Computed values

formula & system & functional & remark & Bader charge on the attacked In atom [e] & net atomic charge of the leaving O from Bader analysis [e] & Bader effective charge of the attacking H atom from the molecule [e] & atoms-in-molecules (AIM) net charge of the transferred hydrogen [e] \\
\hline
vitreous InGaZnO4 & reaction In-O + H2 → In-H + H-O of one molecule with one In-O bond, at one 2.18 Å bond picked as typical, with the attacked In bonded to 5 O, and the leaving O to 1 Ga, 1 Zn and 1 In at angles of 114° and 126° to the bond, at the transition state & r2SCAN+rVV10 & a learned potential made the glass; reducing the cations instead may be far more favourable & 1.86 & -1.27 & -0.37 & 0.37 \\